Q: What does PBE0-D3(BJ)/SMD//B3LYP-D4 give for the aqueous reaction H3PO4 + TiF3(OSi(OH)3) → TiF3(OP(O)(OH)2) + Si(OH)4 (undissociated molecules at 1 mol/L in pure water, no explicit solvent) (remark: checked against only a few measurements)?
A: The free energy of reaction ΔG<sub>r</sub> (T = 25 °C) is 9.4 kJ/mol.